Crystal; Space group; Case; Method; Result
HfZrTi2O8; C2/m; -0.75% uniaxial deformation along [001]; PBE; "unit cell dimension a 9.542 Å; b-axis lattice constant 6.247 Å; unit-cell parameter c 4.715 Å; theoretical density 5.830 g/cm^3; avg. NN distance rNN 1.999 Å; shortest Hf–X distance (X in the first shell) 2.067 Å"
AgCuN; P-6m2; -; PBEsol; "unit cell dimension a 3.260 Å; unit-cell parameter c 4.287 Å; theoretical density 7.804 g/cm^3; avg. NN distance rNN 1.969 Å"
Li6S2HI; C2; (001)-plane biaxial strain: -3%; PBEsol; "unit cell dimension a 6.464 Å; b-axis lattice constant 5.853 Å; unit-cell parameter c 9.329 Å; theoretical density 2.210 g/cm^3; avg. NN distance rNN 2.178 Å; shortest H–X distance (X in the first shell) 1.821 Å"
Ni4GeSi; P-6m2; at p = 9 GPa; PBE; "unit cell dimension a 3.921 Å; unit-cell parameter c 4.957 Å; theoretical density 8.442 g/cm^3; avg. NN distance rNN 2.321 Å; shortest Ge–X distance (X in the first shell) 2.264 Å; distance from Ge to its farthest first-shell neighbor 2.591 Å"